* a-InGaZnO$_4$ (low density, 4.75 g/cc), O atom (bonded to 1 In, 1 Ga and 1 Zn; 2.78 Å from the defect) at interstitial H (charge -1; as H on metal; nearest metals Zn at 1.7 Å, In at 1.8 Å, Zn at 2.9 Å, In at 3.2 Å and Ga at 3.3 Å): r2SCAN (remark: not checked against measurements; a learned potential made the glass; usually not the lowest form at this charge; without the cell's charged background, about 0.2 eV higher per unit of positive charge; with the core hole its sign may differ) ΔE$_B$(O 1s, initial state) with respect to the pristine-film O average 0.09 eV, initial-state O 1s core-level binding energy shift relative to the same atom in the defect-free structure -0.02 eV